Relaxed structures from a DFT study of Ru(C6H6) adsorbed on Al/Ru-terminated RuAl(110)

They can include metastable forms and reference structures, such as a clean host or a free molecule. Learned potentials proposed many of the starting structures, and made any amorphous part.

A slab (Al32C6H6Ru33), relaxed in rev-vdW-DF2 with the first 32 atoms held:
77
Lattice="10.3674 0 0 -3.4558 9.7744 0 0 0 25" pbc="T T F"
Ru 0.864 1.222 6
Al 3.456 1.222 6
Ru 6.048 1.222 6
Al 8.639 1.222 6
Al 0 3.665 6
Ru 2.592 3.665 6
Al 5.184 3.665 6
Ru 7.776 3.665 6
Ru -0.864 6.109 6
Al 1.728 6.109 6
Ru 4.32 6.109 6
Al 6.912 6.109 6
Al -1.728 8.553 6
Ru 0.864 8.553 6
Al 3.456 8.553 6
Ru 6.048 8.553 6
Al 0 0 8.116
Ru 2.592 0 8.116
Al 5.184 0 8.116
Ru 7.776 0 8.116
Ru -0.864 2.444 8.116
Al 1.728 2.444 8.116
Ru 4.32 2.444 8.116
Al 6.912 2.444 8.116
Al -1.728 4.887 8.116
Ru 0.864 4.887 8.116
Al 3.456 4.887 8.116
Ru 6.048 4.887 8.116
Ru -2.592 7.331 8.116
Al 0 7.331 8.116
Ru 2.592 7.331 8.116
Al 5.184 7.331 8.116
Ru 0.875 1.22 10.207
Al 3.464 1.216 10.206
Ru 6.061 1.207 10.243
Al 8.666 1.259 10.155
Al 0 3.665 10.227
Ru 2.597 3.655 10.206
Al 5.184 3.665 10.214
Ru 7.77 3.676 10.206
Ru -0.875 6.111 10.207
Al 1.701 6.071 10.155
Ru 4.306 6.124 10.243
Al 6.904 6.115 10.206
Ru 0.882 8.545 10.242
Al -1.728 8.553 10.214
Al 3.456 8.553 10.216
Ru 6.029 8.56 10.242
Ru 2.592 0.029 12.307
Ru 7.827 0.074 12.302
Ru 4.293 2.433 12.307
Ru 9.479 2.409 12.307
Al 1.692 2.47 12.349
Al 6.879 2.478 12.339
Al -1.692 4.861 12.349
Ru 0.888 4.922 12.307
Al 3.488 4.852 12.339
Ru 6.074 4.898 12.307
Ru 2.54 7.257 12.301
Ru 7.775 7.302 12.307
Al -0.043 7.351 12.339
Al -3.413 9.754 12.339
Al 5.17 0.007 12.417
Al 5.197 7.324 12.417
Ru 3.455 8.553 14.176
H 5.879 7.931 15.844
H 1.031 9.174 15.842
C 6.536 0.145 15.923
H 8.673 0.579 15.923
H 6.235 1.191 15.853
H 4.131 6.14 15.854
H 1.693 6.752 15.922
C 3.829 7.185 15.923
C 4.826 8.208 15.919
C 2.083 8.897 15.918
C 2.455 7.53 15.961
C 4.455 9.575 15.961

A slab (Al32C6H6Ru33), relaxed in rev-vdW-DF2 with the first 32 atoms held:
77
Lattice="10.3674 0 0 -3.4558 9.7744 0 0 0 25" pbc="T T F"
Ru 0.864 1.222 6
Al 3.456 1.222 6
Ru 6.048 1.222 6
Al 8.639 1.222 6
Al 0 3.665 6
Ru 2.592 3.665 6
Al 5.184 3.665 6
Ru 7.776 3.665 6
Ru -0.864 6.109 6
Al 1.728 6.109 6
Ru 4.32 6.109 6
Al 6.912 6.109 6
Al -1.728 8.553 6
Ru 0.864 8.553 6
Al 3.456 8.553 6
Ru 6.048 8.553 6
Al 0 0 8.116
Ru 2.592 0 8.116
Al 5.184 0 8.116
Ru 7.776 0 8.116
Ru -0.864 2.444 8.116
Al 1.728 2.444 8.116
Ru 4.32 2.444 8.116
Al 6.912 2.444 8.116
Al -1.728 4.887 8.116
Ru 0.864 4.887 8.116
Al 3.456 4.887 8.116
Ru 6.048 4.887 8.116
Ru -2.592 7.331 8.116
Al 0 7.331 8.116
Ru 2.592 7.331 8.116
Al 5.184 7.331 8.116
Ru 0.855 1.245 10.195
Al 3.45 1.203 10.214
Ru 6.045 1.223 10.228
Al 8.618 1.198 10.246
Al 0.015 3.693 10.2
Ru 2.605 3.655 10.2
Al 5.199 3.676 10.213
Ru 7.794 3.659 10.206
Ru -0.881 6.12 10.204
Al 1.707 6.085 10.201
Ru 4.294 6.109 10.193
Al 6.894 6.104 10.225
Ru 0.876 8.537 10.205
Al -1.73 8.571 10.223
Al 3.47 8.579 10.245
Ru 6.039 8.558 10.238
Ru 2.603 0.01 12.324
Al 0.012 0.13 12.292
Ru 4.323 2.444 12.288
Al 6.919 2.44 12.322
Ru -0.86 2.538 12.261
Al 1.749 2.454 12.331
Ru 0.857 4.889 12.322
Al 3.449 4.866 12.328
Ru 6.04 4.867 12.323
Al 8.612 4.941 12.344
Al -0.058 7.336 12.344
Ru 2.505 7.299 12.26
Al 5.069 7.269 12.286
Al 1.725 9.772 12.319
Ru 7.723 7.37 12.369
Ru 4.316 9.766 12.669
Ru 6.359 8.323 14.136
C 8.008 0.672 14.772
C 3.738 9.276 14.762
H 2.661 9.345 14.946
H 7.566 1.655 14.962
H -0.277 1.324 15.104
H 3.848 7.093 15.073
C 9.412 0.469 15.192
C 4.414 8.024 15.173
C 5.487 8.052 16.121
C 6.297 9.217 16.13
H 5.744 7.176 16.719
H -3.164 9.273 16.736

A slab (Al32C6H6Ru33), relaxed in rev-vdW-DF2 with the first 32 atoms held:
77
Lattice="10.3674 0 0 -3.4558 9.7744 0 0 0 25" pbc="T T F"
Ru 0.864 1.222 6
Al 3.456 1.222 6
Ru 6.048 1.222 6
Al 8.639 1.222 6
Al 0 3.665 6
Ru 2.592 3.665 6
Al 5.184 3.665 6
Ru 7.776 3.665 6
Ru -0.864 6.109 6
Al 1.728 6.109 6
Ru 4.32 6.109 6
Al 6.912 6.109 6
Al -1.728 8.553 6
Ru 0.864 8.553 6
Al 3.456 8.553 6
Ru 6.048 8.553 6
Al 0 0 8.116
Ru 2.592 0 8.116
Al 5.184 0 8.116
Ru 7.776 0 8.116
Ru -0.864 2.444 8.116
Al 1.728 2.444 8.116
Ru 4.32 2.444 8.116
Al 6.912 2.444 8.116
Al -1.728 4.887 8.116
Ru 0.864 4.887 8.116
Al 3.456 4.887 8.116
Ru 6.048 4.887 8.116
Ru -2.592 7.331 8.116
Al 0 7.331 8.116
Ru 2.592 7.331 8.116
Al 5.184 7.331 8.116
Ru 0.875 1.22 10.207
Al 3.464 1.216 10.206
Ru 6.061 1.207 10.243
Al 8.666 1.26 10.155
Al 0 3.666 10.227
Ru 2.597 3.655 10.206
Al 5.184 3.666 10.214
Ru 7.77 3.676 10.206
Ru -0.875 6.111 10.207
Al 1.701 6.072 10.155
Ru 4.306 6.124 10.243
Al 6.903 6.115 10.206
Ru 0.882 8.545 10.242
Al -1.728 8.553 10.214
Al 3.456 8.553 10.216
Ru 6.029 8.56 10.242
Ru 2.592 0.029 12.307
Ru 7.828 0.074 12.301
Ru 4.293 2.433 12.307
Ru 9.479 2.409 12.307
Al 1.692 2.47 12.349
Al 6.879 2.479 12.339
Al -1.692 4.862 12.349
Ru 0.888 4.922 12.307
Al 3.488 4.853 12.339
Ru 6.074 4.898 12.307
Ru 2.54 7.257 12.302
Ru 7.775 7.302 12.307
Al -0.043 7.351 12.34
Al -3.413 9.754 12.34
Al 5.171 0.008 12.416
Al 5.196 7.324 12.417
Ru 3.456 8.554 14.176
H 6.159 1.171 15.848
H 5.898 8.012 15.844
H 1.012 9.101 15.842
C 6.494 0.136 15.921
H 8.615 0.638 15.922
H 4.207 6.166 15.854
H 1.751 6.7 15.926
C 3.873 7.202 15.924
C 4.837 8.256 15.919
C 2.073 8.856 15.918
C 2.489 7.502 15.963
C 4.422 9.61 15.961

A slab (Al32C6H6Ru33), relaxed in rev-vdW-DF2 with the first 32 atoms held:
77
Lattice="10.3674 0 0 -3.4558 9.7744 0 0 0 25" pbc="T T F"
Ru 0.864 1.222 6
Al 3.456 1.222 6
Ru 6.048 1.222 6
Al 8.639 1.222 6
Al 0 3.665 6
Ru 2.592 3.665 6
Al 5.184 3.665 6
Ru 7.776 3.665 6
Ru -0.864 6.109 6
Al 1.728 6.109 6
Ru 4.32 6.109 6
Al 6.912 6.109 6
Al -1.728 8.553 6
Ru 0.864 8.553 6
Al 3.456 8.553 6
Ru 6.048 8.553 6
Al 0 0 8.116
Ru 2.592 0 8.116
Al 5.184 0 8.116
Ru 7.776 0 8.116
Ru -0.864 2.444 8.116
Al 1.728 2.444 8.116
Ru 4.32 2.444 8.116
Al 6.912 2.444 8.116
Al -1.728 4.887 8.116
Ru 0.864 4.887 8.116
Al 3.456 4.887 8.116
Ru 6.048 4.887 8.116
Ru -2.592 7.331 8.116
Al 0 7.331 8.116
Ru 2.592 7.331 8.116
Al 5.184 7.331 8.116
Ru 0.862 1.221 10.202
Al 3.453 1.234 10.206
Ru 6.055 1.218 10.202
Al 8.634 1.226 10.227
Al -0.012 3.663 10.226
Ru 2.568 3.666 10.19
Al 5.167 3.654 10.219
Ru 7.766 3.668 10.2
Ru -0.85 6.104 10.2
Ru 4.319 6.109 10.237
Al 6.92 6.115 10.228
Al -1.737 8.541 10.212
Ru 0.859 8.555 10.213
Ru 6.041 8.576 10.186
Al 1.75 6.139 10.259
Al 3.446 8.544 10.266
Al 5.266 7.416 12.224
Ru 2.54 0.03 12.285
Al 5.118 0.015 12.256
Al 10.33 0.014 12.327
Ru 4.299 2.424 12.311
Al 6.896 2.406 12.346
Ru 9.479 2.446 12.302
Al 1.688 2.465 12.334
Al 3.358 4.819 12.28
Ru 0.819 4.919 12.303
Al 8.637 4.886 12.345
Ru -2.55 7.333 12.317
Al 0.008 7.367 12.302
Ru 6.066 4.821 12.369
Ru 4.262 9.773 12.419
Ru 2.625 7.343 12.697
Ru 4.7 5.938 14.031
H 7.409 0.028 14.328
C 3.73 8.658 14.337
C 2.342 8.317 14.591
H 1.579 9.092 14.731
C 2.088 6.94 14.894
H 1.053 6.619 15.038
C 4.755 7.841 15.05
H 5.734 8.307 15.192
C 3.12 6.152 15.58
C 4.349 6.787 15.939
H 2.801 5.247 16.101
H 4.982 6.434 16.755

A slab (Al32C6H6Ru33), relaxed in rev-vdW-DF2 with the first 32 atoms held:
77
Lattice="10.3674 0 0 -3.4558 9.7744 0 0 0 25" pbc="T T F"
Ru 0.864 1.222 6
Al 3.456 1.222 6
Ru 6.048 1.222 6
Al 8.639 1.222 6
Al 0 3.665 6
Ru 2.592 3.665 6
Al 5.184 3.665 6
Ru 7.776 3.665 6
Ru -0.864 6.109 6
Al 1.728 6.109 6
Ru 4.32 6.109 6
Al 6.912 6.109 6
Al -1.728 8.553 6
Ru 0.864 8.553 6
Al 3.456 8.553 6
Ru 6.048 8.553 6
Al 0 0 8.116
Ru 2.592 0 8.116
Al 5.184 0 8.116
Ru 7.776 0 8.116
Ru -0.864 2.444 8.116
Al 1.728 2.444 8.116
Ru 4.32 2.444 8.116
Al 6.912 2.444 8.116
Al -1.728 4.887 8.116
Ru 0.864 4.887 8.116
Al 3.456 4.887 8.116
Ru 6.048 4.887 8.116
Ru -2.592 7.331 8.116
Al 0 7.331 8.116
Ru 2.592 7.331 8.116
Al 5.184 7.331 8.116
Ru 0.853 1.21 10.223
Al 8.637 1.222 10.192
Al 0.028 3.695 10.153
Ru 2.606 3.66 10.224
Ru 7.797 3.657 10.238
Ru -0.879 6.123 10.2
Al 1.72 6.115 10.224
Ru 4.33 6.109 10.208
Al 6.893 6.095 10.226
Al 3.429 8.521 10.157
Al -1.731 8.552 10.197
Ru 0.839 8.558 10.193
Ru 6.049 8.565 10.236
Ru 6.05 1.216 10.267
Al 3.463 1.25 10.255
Al 5.183 3.676 10.288
Al 5.13 0.016 12.307
Al 1.744 2.395 12.3
Ru -0.797 2.481 12.325
Al 6.834 2.519 12.282
Ru 0.8 4.85 12.297
Al 3.39 4.937 12.255
Al 8.59 4.917 12.324
Ru -2.561 7.343 12.293
Al 0.036 7.293 12.34
Al 5.209 7.314 12.33
Ru 2.599 7.389 12.303
Ru -0.88 9.702 12.3
Ru 4.314 9.709 12.326
Al -3.434 9.758 12.38
Ru 6.024 4.911 12.496
Ru 4.26 2.472 12.578
Ru 8.275 1.483 14.025
C 5.319 1.83 14.516
C 4.065 3.905 14.464
C 6.562 4.045 14.534
C 5.293 4.708 14.545
C 4.069 2.498 14.712
C 6.627 2.55 14.695
H 3.129 4.442 14.676
H 5.348 0.773 14.805
H 7.403 4.583 14.979
H 5.209 5.688 15.021
H 3.199 1.979 15.119
H 7.096 2.286 15.703
